Simulation summary

According to DFT (PBEsol), Rb2PuO2Br4 (C2/m) has an average nearest-neighbor distance around Rb (CN = 11) of 3.595 Å.